GaInPSb (R3m), +2.25% uniaxial deformation along [0001], cell otherwise fixed
functional: SevenNet-l3i5 (machine-learned potential)
elastic strain energy: 3.577 meV/atom
uniaxial stress σ (positive in tension): 1.783 GPa

rutile-type zirconia (P42/mnm), under biaxial strain of -0.5% in the (001) plane
functional: MACE-MPA-0+D3(BJ) (machine-learned potential)
elastic strain energy: 0.640 meV/atom
mean in-plane stress σ_∥ (positive = tensile): -1.577 GPa